Calculated properties

In3AsSb2 [Imm2], (010) surface, 6.9 Å film by PBE+D3 → VBM depth below vacuum 4.68 eV